With DFT (r2SCAN), we obtain for KCrV2O7 (P2/c) a net spin moment of 0.27 Bohr magnetons per atom.